{"compound": "an O vacancy near the interface of Al2O3 on GaN(0001)", "system": "0.8 Å into the amorphous Al2O3 from interface 1, the Ga face, (0001), of GaN against Al2O3", "method": "HISS", "remark": "one site in one model; shallow levels aren't counted; a lower structure may be missing", "stable charge state q at EF = EV (GaN) [e]": 2, "stable charge state for the Fermi level at the GaN conduction band minimum [e]": 0.00}
{"compound": "oxygen vacancy near the SiO₂/GaN(1-100) interface", "system": "1.4 Å from interface 2 in a-SiO₂, coordinated by 2 Si", "method": "DFT-HSE06", "remark": "one site in one model; shallow levels aren't counted", "stable charge state q at EF = EV (GaN) [e]": 2, "stable charge state for the Fermi level at the GaN conduction band minimum [e]": 0.00}
{"compound": "N vacancy near the interface of Al₀.₂₅Ga₀.₇₅N strained in-plane to the GaN(0001) lattice", "system": "4.1 Å into the Al0.25Ga0.75N from interface 2, the N face, (000-1), of GaN against Al0.25Ga0.75N, at a site bonded to 1 Al + 3 Ga", "method": "DFT-HSE06", "remark": "one site in one model; shallow levels aren't counted", "stable charge state q at EF = EV (GaN) [e]": 3, "stable charge state for the Fermi level at the GaN conduction band minimum [e]": 0.00}